Simulation summary

Compound & System & Functional & Remark & Result \\
\hline
I_Si defect 3.8 Å beneath the Co/Si-terminated (110) surface of CoSi$_{2}$ & - & rev-vdW-DF2 & this method missed its lab check on pure metals & substitution energy (I taken from gaseous HI minus ½ H2, Si returned to solid Si) 3.37 eV \\
Ag-doped stepped Mo(321) (one dopant atom on the Mo site 2.3 Å below the surface) & - & rev-vdW-DF2 & this method missed its lab check on pure metals & substitution energy (Ag taken from solid Ag, Mo returned to solid Mo) 2.12 eV; segregation energy (from the like site 4.0 Å deep, negative if this site is favored) 0.31 eV \\
B_Ru defect 4.6 Å below the Ru(10$\bar{1}$0) surface & - & r2SCAN+rVV10 on rescaled rev-vdW-DF2 geometries & the same calculation in rev-vdW-DF2 missed its lab check on pure metals & substitution energy (B taken from gaseous BH3 minus 3/2 H2, Ru returned to solid Ru) 1.05 eV \\
Si-terminated NbSi$_{2}$(10$\bar{1}$2) with one Nb atom 1.2 Å below the surface replaced by N & optimized geometry has N off its nominal site & rev-vdW-DF2 & this method missed its lab check on pure metals & substitution energy (N taken from gaseous NH3 minus 3/2 H2, Nb returned to solid Nb) 3.20 eV; segregation energy (from the like site 4.1 Å deep, negative if this site is favored) -1.75 eV \\
As in place of one Cu atom 1.8 Å below the Cu(100) surface & - & rev-vdW-DF2 & this method missed its lab check on pure metals & substitution energy (As taken from gaseous AsH3 minus 3/2 H2, Cu returned to solid Cu) -0.41 eV; segregation energy (from the like site 5.4 Å deep, negative if this site is favored) 0.20 eV \\
single S-for-Al substitution 2.5 Å under the mixed Al–Sc termination of Al$_{3}$Sc(111) & - & r2SCAN+rVV10 on rescaled rev-vdW-DF2 geometries & the same calculation in rev-vdW-DF2 missed its lab check on pure metals & substitution energy (S taken from gaseous H2S minus H2, Al returned to solid Al) -0.13 eV; segregation energy (from the like site 4.9 Å deep, negative if this site is favored) -0.44 eV \\
Si-terminated ZrSi$_{2}$(021) with one Zr atom 4.6 Å below the surface replaced by O & axes c < a < b, O relaxes off the site & r2SCAN+rVV10 on rescaled rev-vdW-DF2 geometries & the same calculation in rev-vdW-DF2 missed its lab check on pure metals & substitution energy (O taken from gaseous H2O minus H2, Zr returned to solid Zr) 4.43 eV \\
Rh_Pd in a-Pd$_{80}$Si$_{20}$ & averaged over sites & PBEsol on r2SCAN geometries & not checked against measurements; a learned potential made the glass & substitution energy (against bulk Rh and bulk Pd) 0.39 eV \\